Computed values

LiRu2B2 (P4/mbm) by r2SCAN -> ħω_p 3.72 eV, root-mean-square Fermi velocity 3.54 ×10⁵ m/s, interconnect figure of merit ρλ 14.3 ×10⁻¹⁶ Ω m², minimum plasma energy ħω_p 3.56 eV, maximum Drude plasma frequency 3.81 eV, figure of merit ρλ along the optimal transport axis 14.1 ×10⁻¹⁶ Ω m²
Ca4AuN2 (Cmcm) by r2SCAN -> ħω_p 2.81 eV, root-mean-square Fermi velocity 4.94 ×10⁵ m/s, interconnect figure of merit ρλ 32.2 ×10⁻¹⁶ Ω m², minimum plasma energy ħω_p 1.06 eV, maximum Drude plasma frequency 4.31 eV, figure of merit ρλ along the optimal transport axis 14.5 ×10⁻¹⁶ Ω m²